Calculated properties

* trigonal NbSeS (P-3m1, no. 164): r2SCAN+rVV10 worst-axis ρ0λ 93.9 ×10⁻¹⁶ Ω m², spin polarization of the current 26 %
* La2Pt2Te (P4/mbm): r2SCAN+rVV10 worst-axis ρ0λ 32.5 ×10⁻¹⁶ Ω m²
* orthorhombic Ta3MnB7 (Cmcm, no. 63): r²SCAN worst-axis ρ0λ 16.8 ×10⁻¹⁶ Ω m²
* tetragonal Ca2Au4ZnGe3 (P-4m2, no. 115): r²SCAN worst-axis ρ0λ 17.9 ×10⁻¹⁶ Ω m²
* tetragonal Ac2AuO2 (I4/mmm, no. 139): r²SCAN worst-axis ρ0λ 183 ×10⁻¹⁶ Ω m²
* rhombohedral Mg4ZrTa3N8 (R-3m, no. 166): r²SCAN worst-axis ρ0λ 39.7 ×10⁻¹⁶ Ω m²
* orthorhombic Sr4Pd3Cu (Pmm2, no. 25): r²SCAN worst-axis ρ0λ 32.1 ×10⁻¹⁶ Ω m²
* monoclinic CrSb2Se4 (C2/m, no. 12): r2SCAN+rVV10 worst-axis ρ0λ 156 ×10⁻¹⁶ Ω m², spin polarization of the current 100 %